First-principles data

Task: estimate the MVS result for Sr4IrO6 (R-3c) (remark: doubtful: the run may have ended in a false, metastable or unconverged electronic or spin state).
Answer: net spin moment 0.0 Bohr magnetons per atom

Q: What does PET-MAD-S 1.6 (machine-learned potential) give for Hf12 Ir3 Pt1 (No. 202)?
A: The formation energy from the elements is -0.5 eV/atom.

Q: What does DFT (PBEsol) give for a (110) film of Au8Sb (about 13 Å thick, with Pd for the outermost Au)?
A: The work function is 4.8 eV.

Q: What does PET-OMat-S (machine-learned potential) give for a (10-10)-oriented surface of Nb2C (niobium subcarbide) (No. 164) (d_slab = 10.8 Å)?
A: The surface energy γ is 2.8 J/m2.

Q: What does r2SCAN+rVV10 give for Nb5 V1 W4 (No. 123)?
A: The volume per atom is 16 Å^3/atom.

Task: estimate the DFT-LDA result for a Si_Ge center in GeS2 (germanium(IV) sulfide) (No. 122) (1 of 16 replaced) (remark: doubtful: it includes the strain energy of another functional's geometry).
Answer: substitution energy -1.1 eV

Q: What does HSE06 hybrid DFT give for a Ba6 Pt1 S5(010) slab (No. 12) (d_slab = 20.1 Å)?
A: The average nearest-neighbor distance is 3.116 angstrom, the slab thickness between the outermost nuclei is 17.89 angstrom and the shortest interatomic distance is 3.042 angstrom.

Q: What does AM05 give for a Mn_Fe center (4-fold site) in Fe2 P2 U1 (No. 129) (x_Mn = 12.5%)?
A: The net μ_spin per cell is 0.014 μB and the maximum spin magnetic moment on a single atom is 0.005 μB.

Task: estimate the HSE03 result for an Al5 In1(110) slab (No. 123) (d_slab = 8.3 Å) (remark: doubtful).
Answer: DOS within ~0.2 eV of E_F 0.367 states/eV per atom

Q: What does PET-OMat-S (machine-learned potential) give for Ge1 Mg1 Pb2 S2 Se2 (No. 5)?
A: The formation energy from the elements is -0.6 eV/atom.

Task: estimate the DFT (PBEsol) result for Al1 Cu6 Mg1 (No. 187).
Answer: DOS within ~0.4 eV of E_F 0.301 states/eV per atom

Q: What does HSEsol give for the (110) surface of BeCdSe2 (I-42d) (6.0 Å film)?
A: The calculated bandgap energy is 3.1 eV.

Q: What does AM05 give for a Ge1 Pd2 Sc2(110) slab (No. 15) (d_slab = 9.5 Å) (remark: doubtful: it includes the strain energy of another functional's geometry)?
A: The surface energy γ is 1.7 J/m2.

Task: estimate the DFT (PBEsol) result for a S_Te center (next to 3 Ca, 1 La and 2 Y) in Ca4 La1 Te8 Y3 (No. 166) (1 of 16 replaced).
Answer: substitution energy -1.0 eV

Task: estimate the r2SCAN+SOC result for an Au2 Ga1 Y3(110) slab (No. 123) (d_slab = 7.5 Å).
Answer: DOS within ~0.2 eV of E_F 0.851 states/eV per atom

Q: What does SCAN+rVV10 give for a Br2 Cl4 Cs2 Ge1(100) slab (No. 139) (d_slab = 11.1 Å)?
A: The electron affinity (EA) is 4.7 eV.

Q: What does PET-OMat-S (machine-learned potential) give for the (11-20) surface of CuGeAsSe (R3m) (5.9 Å film)?
A: The surface energy γ is 0.5 J/m2.

Q: What does DFT (PBEsol) give for a N_O center (2-fold site) in Bi1 Hf2 Na1 O6 (No. 146) (1 of 18 replaced)?
A: The net μ_spin per cell is 1 μB and the maximum spin magnetic moment on a single atom is 0.377 μB.

Q: What does DFT (PBEsol) give for a Bi1 K1 Te2(10-10) slab (No. 166) (d_slab = 3.9 Å)?
A: The calculated bandgap energy is 0.0 eV.

Q: What does PET-OMAD-S (machine-learned potential) give for a Sn_As center (5-fold site) in As2 Ir1 La1 Pd1 (No. 129) (1 of 16 replaced)?
A: The substitution energy is 0.2 eV.

Q: What does HSE06 hybrid DFT give for Al4 Co3 (No. 166) (remark: doubtful: it includes the strain energy of another functional's geometry)?
A: The formation energy from the elements is -0.3 eV/atom.

Task: estimate the PET-OMat-S (machine-learned potential) result for a Ge1 Nb4 Se8(001) slab (No. 216) (d_slab = 15.6 Å).
Answer: surface energy γ 0.2 J/m2

Q: What does HSE06 hybrid DFT give for a neutral Se_Te center (site 2 of 2) in Pb7 S2 Se2 Te3 (No. 2) (28-atom supercell, referenced to the pure elements) (remark: doubtful: it includes the strain energy of another functional's geometry)?
A: The defect formation enthalpy ΔH_f is -0.3 eV.

Task: estimate the HSE06 hybrid DFT result for Ba1 Ga1 O8 P2 (No. 147).
Answer: DOS within ~0.4 eV of E_F 0.506 states/eV per atom

Task: estimate the SevenNet-0 (machine-learned potential) result for Al3 Bi1 O6 (No. 5).
Answer: VRH shear modulus G 33.13 GPa, polycrystalline Young's modulus (Hill) 85.66 GPa, highest Γ-point phonon frequency of the simulation cell 867.9 cm⁻¹, isotropic Poisson ratio (VRH) 0.293, longitudinal acoustic velocity (polycrystalline average) 5.002 km s⁻¹ and transverse wave speed c_T in a polycrystalline solid 2.708 km s⁻¹

Task: estimate the r2SCAN+rVV10 result for a neutral V_K center in Cu1 K1 Te1 (No. 187) (24-atom supercell, referenced to the pure elements) (remark: doubtful).
Answer: defect formation enthalpy ΔH_f 2.2 eV

Q: What does MACE-MPA-0+D3(BJ) (machine-learned potential) give for the (100) surface of MgCd2SSe2 (Cmc21) (12.6 Å film)?
A: The surface energy γ is 0.4 J/m2.

Task: estimate the HSE06 hybrid DFT result for SrAg2SeTe (P3m1).
Answer: calculated smallest direct gap 1.213 eV

Task: estimate the HSE06 hybrid DFT result for the (110) surface of In3As2Sb (Cmc21) (13.0 Å film).
Answer: electron affinity (EA) 4.0 eV

Q: What does HSE06 hybrid DFT give for Au1 C1 Nb2 (No. 166)?
A: The DOS within ~0.4 eV of E_F is 0.426 states/eV per atom.

Q: What does r2SCAN meta-GGA give for an Al2 Mo1 W1(110) slab (No. 99) (d_slab = 6.8 Å)?
A: The average nearest-neighbor distance is 2.632 angstrom, the slab thickness between the outermost nuclei is 4.776 angstrom and the shortest interatomic distance is 2.549 angstrom.

Q: What does HISS give for a Mn1 O4 Ti1(001) slab (No. 13) (d_slab = 9.7 Å) (remark: not the ground state; doubtful: it includes the strain energy of another functional's geometry)?
A: The surface energy γ is 1.5 J/m2.